First-principles data

Q: What does r2SCAN+U give for Cs$_2$FeO$_5$P (Cc, no. 9)?
A: The calculated minimum direct band gap is 3.09 eV.

Q: What does DFT (r2SCAN) give for potassium manganese trichloride (Pnma, no. 62)?
A: The calculated minimum direct band gap is 3.55 eV.

Q: What does r2SCAN+rVV10 give for sodium cobalt oxide (Pna2$_1$, no. 33)?
A: The calculated minimum direct band gap is 0.53 eV.

Q: What does hybrid DFT (HSE06) give for CsNaTe (P4/nmm, no. 129)?
A: The calculated minimum direct band gap is 2.89 eV.

Task: estimate the DFT-PBE result for Au$_2$BaS$_4$Sn (C222$_1$, no. 20).
Answer: calculated minimum direct band gap 1.17 eV

Task: estimate the DFT-PBE result for KCaSb (Pnma).
Answer: calculated minimum direct band gap 1.58 eV

Q: What does hybrid DFT (HSE06) give for Cs2SrCaH6 (Fm-3m)?
A: The calculated minimum direct band gap is 4.08 eV.

Task: estimate the DFT (r2SCAN) result for Th2ZrPt3Sn3 (Cm).
Answer: calculated minimum direct band gap 1.13 eV